Calculated properties

- ordered Ge0.5Si3.5C (Imm2): r²SCAN calculated bandgap energy 0.00 eV
- K2ScTlCl6 (R3), R3 order with 80% unlike pairs: PBE0-1/3 calculated bandgap energy 6.38 eV